Simulation summary

formula; symmetry; functional; surface energy [J/m²]
(20-21)-oriented NaSc2S3 surface; P63/mmc; DFT-r2SCAN; 0.76
(105)-oriented InGe2Te3 surface; Immm; r2SCAN+rVV10; 0.39
(100)-oriented IrHgIn3 surface; Pm-3m; DFT-r2SCAN; 0.79
(111)-oriented Li2SnSeS2 surface; Cmc21; r2SCAN+rVV10; 0.56
(10-1)-oriented Sr2GeTe2S2 surface; P21/m; r2SCAN+rVV10; 0.34
(02-21)-oriented Sr2Ag12Al5 surface; R-3m; DFT-r2SCAN; 1.00
(110)-oriented luzonite-type In0.75Ga0.25As surface; P-43m; r2SCAN+rVV10; 0.71
(110)-oriented Cu3AsS4 surface; Pmn21; DFT-r2SCAN; 0.26